Computed values

| formula | symmetry | system | theory | remark | result |
|---|---|---|---|---|---|
| NbTi2 | - | thin (001)-oriented layer, approx. thickness 13 Å, Ta instead of the outermost Ti | PBEsol+SOC | - | DOS within ~0.2 eV of EF 1.332 states/eV per atom |
| VTiGe (001) | P4/nmm, no. 129 | 14.0 Å thick film | GGA-PBEsol | - | DOS within ~0.2 eV of EF 0.982 states/eV per atom; spin polarization near EF 27.66 %; largest local spin magnetic moment μ_spin 0.558 Bohr magnetons |
| Au2In2SnBi | R3m | (11-20) surface, 9.3 Å film | HSEsol | - | DOS within ~0.2 eV of EF 0.429 states/eV per atom |
| ZnNi2Co (11-20) | R-3m, no. 166 | 6.3 Å thick film | GGA-PBEsol | - | DOS within ~0.2 eV of EF 1.085 states/eV per atom; spin polarization near EF -61.91 %; largest local spin magnetic moment μ_spin 1.887 Bohr magnetons |
| IrPt | P4/nmm | - | vdW-DF3-opt2 | - | DOS within ~0.2 eV of EF 1.120 states/eV per atom; avg. Fermi velocity vF 4.465 10⁵ m/s |
| Pd6Ge2As (10-10) | P-62m, no. 189 | 17.8 Å thick film | rMS-RPBEl | - | DOS within ~0.2 eV of EF 0.241 states/eV per atom |
| Zr6CO2 (10-10) | P-31m, no. 162 | 19.5 Å thick film | N12 | - | DOS within ~0.2 eV of EF 0.855 states/eV per atom |
| 4H-Ag | P63/mmc | - | SCC-DFTB (tight binding) | - | DOS within ~0.2 eV of EF 0.347 states/eV per atom; avg. Fermi velocity vF 11.31 10⁵ m/s |
| Ag6YMg5 (001) | P2/m, no. 10 | 21.3 Å thick film | optB86b-vdW | - | DOS within ~0.2 eV of EF 0.397 states/eV per atom |
| Cu2Ir3 (10-11) | R-3m, no. 166 | 4.6 Å thick film | r²SCAN | doubtful: the cells may differ in a second way, such as a distortion that only some of them made, so their differences needn't come from the stated change | DOS within ~0.2 eV of EF 1.275 states/eV per atom |
| ZnAg2Mg (110) | Fm-3m, no. 225 | 6.8 Å thick film | HSE | - | DOS within ~0.2 eV of EF 0.364 states/eV per atom |
| SrZn2 | P6/mmm | (10-11) surface, 14.2 Å film | MVS | - | DOS within ~0.2 eV of EF 0.806 states/eV per atom |
| Mo2TaC (11-20) | P6_3/mmc, no. 194 | 4.5 Å thick film | GGA-PBEsol | - | DOS within ~0.2 eV of EF 1.107 states/eV per atom |
| GdMg3 | Fm-3m, no. 225 | - | r²SCAN | not the ground state | DOS within ~0.2 eV of EF 0.400 states/eV per atom; avg. Fermi velocity vF 6.413 10⁵ m/s; spin polarization near EF 22.67 %; largest local spin magnetic moment μ_spin 7.293 Bohr magnetons |
| Al2NiIr2Ru3 | P4/mmm, no. 123 | - | MS1 | - | DOS within ~0.2 eV of EF 0.666 states/eV per atom |
| PdPt2Te6 | - | thin (11-20)-oriented layer, ~10 Å slab cut parallel to {10-10} of the hexagonal parent structure, with S occupying the outermost Te sites | r²SCAN | - | DOS within ~0.2 eV of EF 0.522 states/eV per atom |